Calculated properties

We ran HSE06 hybrid DFT on HfCrAs [P-62m] and found that its calculated band gap E$_{g}$ is 0.00 eV.

When a Ta_W⁰ center in Ta2WCN2 [No. 156] (24 atoms/cell) is calculated with r²SCAN+rVV10, the near-Fermi-level density of states (DOS, window half-width ≈ 0.4 eV) is 0.199 states/eV per atom.

We ran r2SCAN meta-GGA on the (110) surface of ScHfZnIn [P4mm] (4.5 Å film) and found that its near-Fermi-level density of states (DOS, window half-width ≈ 0.2 eV) is 1.457 states/eV per atom.

When a (100)-oriented surface of Zn$_{4}$STe$_{3}$ [I-42m] (14.7 Å film) is calculated with DFT (PBEsol), the electron affinity χ is 4.03 eV.

We ran DFT (PBEsol) on La6Ag2Zn [P-3m1] and found that its near-Fermi-level density of states (DOS, window half-width ≈ 0.2 eV) is 1.147 states/eV per atom, its isotropic shear modulus μ (Hill approximation) is 13.73 GPa, its E$_{Hill}$ is 37.21 GPa, its stiffness matrix element C11 is 64.61 GPa, its stiffness matrix element C12 is 42.04 GPa and its stiffness matrix element C13 is 24.85 GPa.

We ran vdW-DF-cx on the (101) surface of AgF2 [I4/mcm] (8.6 Å film) and found that its γ$_{surf}$ is 0.56 J m⁻².

When As substituting for Bi in Pd2BiTe3 [P-3m1] (1 in 6) is calculated with HSE06 hybrid DFT, the substitution energy E$_{sub}$ is 0.52 eV.

When a (11-20)-oriented surface of Mg$_{4}$Ag$_{3}$Sn [R-3m] (7.1 Å film) is calculated with r2SCAN meta-GGA, the γ$_{surf}$ is 0.70 J m⁻².

We ran r2SCAN meta-GGA on the (110) surface of Ba3Mg2Zn [P4/mmm] (11.6 Å film) and found that its avg. NN distance r$_{NN}$ is 3.501 angstrom, its height difference between the highest and lowest nuclei in the film is 9.442 angstrom and its separation of the closest pair of atoms is 3.376 angstrom.

When Pt substituting for Sn in kesterite Cu2ZnSnSe4 [I-4] (1 in 5) is calculated with DFT-LDA (remark: doubtful: it includes the strain energy of another functional's geometry), the substitution energy E$_{sub}$ is 1.61 eV.

We ran r2SCAN meta-GGA on a neutral Sb vacancy (next to 6 In and 2 Sb) in In6AsSb5 [Amm2] (24-atom cell, from the pure elements) (remark: doubtful: it relaxed to a cell whose proportions differ from the given one's by over 8%) and found that its defect formation energy is 0.62 eV.

When the (11-20) surface of K5AuP2 [R-3m] (5.6 Å film) is calculated with HISS+SOC, the ionization energy is 1.69 eV.

We ran PBEsol+D3(BJ) on a neutral antimony antisite on the aluminum site (Sb$_\text{Al}$) (next to 1 P and 3 Sb) in Al$_{5}$P$_{2}$Sb$_{3}$ [Imm2] (30-atom cell) and found that its calculated E$_{gap}$ (HOMO-LUMO) is 0.000 eV.

In experiments on Li2TiO3 (A), the formation enthalpy is -1670.7 kJ/mol (298 K). When lithium metatitanate [C2/c] is calculated with DFT-LDA (remark: doubtful: it includes the strain energy of another functional's geometry), the formation enthalpy is -2.93 eV atom⁻¹.

We ran r2SCAN meta-GGA on carbon incorporated on the boron sublattice (C$_\text{B}$) in Ti$_{2}$TaB$_{6}$ [P6/mmm] (1 in 18) (remark: doubtful) and found that its substitution energy E$_{sub}$ is 2.12 eV.

When Cl substituting for S (next to 1 Hg and 3 Zn) in HgZnSSe [Cm] (1 in 9) is calculated with DFT (PBEsol), the calculated E$_{gap}$ (HOMO-LUMO) is 0.000 eV.

We ran DFT (PBEsol) on lead incorporated on the aluminum sublattice (Pb$_\text{Al}$) in B2 cobalt aluminide [Pm-3m] (1 in 16) and found that its substitution energy E$_{sub}$ is 3.66 eV.

We ran r²SCAN+D3(BJ) on a (001)-oriented surface of V$_{5}$Se$_{2}$S$_{2}$ [C2/m] (12.9 Å film) and found that its near-Fermi-level density of states (DOS, window half-width ≈ 0.2 eV) is 0.809 states/eV per atom.

When tin incorporated on the zirconium sublattice (Sn$_\text{Zr}$) in SrZrGeO$_{5}$ [C2/c] (1 in 4) is calculated with evGW@r²SCAN, the calculated largest energy gap near the Fermi level is 6.530 eV and the calculated E$_{gap}$ (HOMO-LUMO) is 6.530 eV.

When a neutral strontium vacancy defect (Vac$_\text{Sr}$) (11-fold site) in Sr$_{2}$Mg$_{2}$Sb$_{3}$ [P-1] (28-atom cell) is calculated with r2SCAN meta-GGA, the average outward displacement of the defect's nearest neighbors is -0.001 angstrom and the largest displacement of a host atom is 0.166 angstrom.

We ran HSE06 hybrid DFT on sodium incorporated on the zirconium sublattice (Na$_\text{Zr}$) (14-fold site) in Zr$_{3}$Pt$_{5}$ [P4/mmm] (1 in 12) (remark: doubtful) and found that its substitution energy E$_{sub}$ is 3.25 eV.

We ran HSE06+D3 on a sheet of TeSe2 [R-3m] (1 layer) and found that its cleavage energy is 0.22 J m⁻².

We ran DFT-LDA on the (110) surface of LaSc2Al3 [P4/mmm] (4.9 Å film) and found that its calculated band gap E$_{g}$ is 0.00 eV.

We ran r2SCAN meta-GGA on Hf$_{2}$AsP [P6$_{3}$/mmc] and found that its near-Fermi-level density of states (DOS, window half-width ≈ 0.4 eV) is 0.244 states/eV per atom.